* ordered Ba0.75Ca0.25Se in P-3m1: DFT-r2SCAN first-step mass loss due to Se release 10.3 %
* UNi3S4 in Pm-3n: DFT-r2SCAN net magnetic moment μ 0.27 Bohr magnetons per atom
* TiZr2GeO8 in I-42m: DFT-HSE06 calculated minimum direct energy gap 3.97 eV
* AgLi3S2 in R-3c: DFT-PBE volume per atom 17.4 Å³ per atom